DFT results

Al4 Sc3 (Immm) by r2SCAN → unscreened Drude plasma frequency ħω_p 3.81 eV, smallest eigenvalue of the unscreened plasma frequency tensor 2.78 eV, energy of the lowest plasmon mode 14.77 eV, solar absorptance at zero transmittance 44 %, visible light transmittance of a 10 nm film 26 %, spectral width of the indefinite-permittivity range 0.00 eV